Within r2SCAN + T-matrix and Boltzmann transport, a Sc dopant on a C site in β-SiC (relaxed off-site Sc, interstitial–vacancy-like configuration, defect charge +3, excluding scattering by free electrons and holes) (remark: this method missed its lab check on dopants that give free carriers; the defect's scattering is probably a little low; rough, as an atom is too loosely held to be harmonic) is found to have a κ_L at 300 K with 1 × 10¹⁷ defects/cm³ of 501 W/m-K, a lattice thermal conductivity at 300 K for a defect concentration of 1 × 10¹⁸ cm⁻³ of 471 W/m-K, a κ_lat(300 K) at a defect concentration of 1×10¹⁹ cm⁻³ of 334 W/m-K and a phononic thermal conductivity at 300 K with 1 × 10²⁰ defects per cubic centimeter of 129 W/m-K.